DFT results

the beta-osmium tetraphosphide (001) surface in P1̄, no. 2 (18.7 Å film) was studied in HISS, where its theoretical electronic band gap equals 1.5 eV. As measured, bulk OsP4 (h, triclinic, P-1) has a band gap of 0.6 eV (powder, 450 to 500 K, thermal gap, twice the resistivity activation energy, resistivity vs temperature). rhombohedral MgHgZn₂S₄ in R3m, no. 160 was studied in PET-OMat-S (machine-learned potential), where its E_f equals -0.8 eV/atom. Within HSE06, the tetragonal Pd₂AgCu₃ (101) surface in P4/mmm, no. 123 (5.7 Å film) (remark: doubtful: it includes the strain energy of another functional's geometry) is found to have a surface energy σ of 1.4 J/m2. the tetragonal IrZn₈ (100) surface in I4/mmm, no. 139 (4.1 Å film) was studied in HSE06 (remark: doubtful: it includes the strain energy of another functional's geometry), where its surface energy σ equals 0.9 J/m2. Within r2SCAN, rhombohedral CdHg₃S₃Se in R3m, no. 160 is found to have an a of 4.233 Å and a c-axis lattice parameter of 41.50 Å. the α-sodium monouranate (100) surface (5.7 Å film) was studied in HSE06, where its average nearest-neighbor distance equals 2.089 Å, its film thickness measured between the outermost atomic centers equals 4.829 Å and its smallest interatomic separation equals 1.861 Å. A sheet of 1T-TiSSe in P3m1 (2 layers) was studied in r2SCAN, where its DOS within ~0.2 eV of EF equals 0.202 states/eV per atom. Within PET-OMat-S (machine-learned potential), tetragonal Sc₅Pd₄Au in P4/mmm, no. 123 is found to have a bulk modulus of 108 GPa. Within PBEsol, CaCu3Si4O12 in Im-3 is found to have a total magnetic moment per atom of 0.1 μB per atom. the trigonal Cs₂PdTeO₆ (112̄0) surface in P3̄m1, no. 164 (6.4 Å film) was studied in r2SCAN, where its E_vac − E_CBM equals 3.6 eV. Within r2SCAN, the orthorhombic TlCuZrSe₃ (110) surface in Cmcm, no. 63 (11.0 Å film) is found to have a surface energy σ of 0.5 J/m2. Within HSE06+D3(BJ), Se_Te (site 5 of 5) in trigonal Hf₃STe₅ in P3m1, no. 156 (1 in 20) (remark: doubtful: it includes the strain energy of another functional's geometry) is found to have a substitutional energy of -0.7 eV. NaZr2VF11 in C2/m was studied in PBEsol, where its theoretical max. energy gap near EF equals 0.904 eV and its theoretical energy gap between occupied and unoccupied states equals 0.904 eV. N_S (next to 1 Cu and 3 Ti) in rhombohedral Cu₂Ti₃CrS₈ in R3̄m, no. 166 (1 in 16) was studied in r2SCAN (remark: not the ground state), where its substitutional energy equals 0.8 eV. Within r2SCAN, neutral V_Ge (6-fold site) in monoclinic ZrTiGe₂O₈ in Cm, no. 8 (36-atom cell, from the pure elements) (remark: doubtful: it includes the strain energy of another functional's geometry) is found to have a ΔEf of 11.5 eV. Within PBEsol, the orthorhombic HfWSi (100) surface in Pnma, no. 62 (13.8 Å film) is found to have a surface energy σ of 3.4 J/m2. Within HSE06, neutral Oᵢ in trigonal Li₂CrO₂F in P3̄m1, no. 164 (24-atom cell, from the pure elements) (remark: not the ground state) is found to have a ΔEf of 2.7 eV. the tetragonal YPdBi₂ (100) surface in P4/nmm, no. 129 (9.2 Å film) was studied in BLYP, where its work function φ equals 3.5 eV. Within rVV10, monoclinic BiSbSeTe₂ in Cm, no. 8 is found to have an E_f of -0.2 eV/atom. trigonal Ba₃Ti₂MnO₉ in P3̄m1, no. 164 was studied in DD-r²SCANH, where its largest atomic spin magnetic moment equals 2.866 μB. The (110) surface of TiVWMn in F-43m (8.5 Å film) was studied in HSE06, where its work function φ equals 4.7 eV. Within r²SCAN+D3(BJ)-ATM, neutral V_Y in rhombohedral YB in R3̄m, no. 166 (28-atom cell) is found to have a DOS within ~0.4 eV of EF of 0.659 states/eV per atom. Within vdW-DF-C09, the orthorhombic YTaN₂O (010) surface in Pmc2₁, no. 26 (10.9 Å film) is found to have an E_vac − E_CBM of 3.0 eV. Neutral V_Y (18-fold site) in monoclinic Y₃Cu₉Al₂ in C2/m, no. 12 (28-atom cell) was studied in HSE06, where its DOS within ~0.4 eV of EF equals 0.418 states/eV per atom.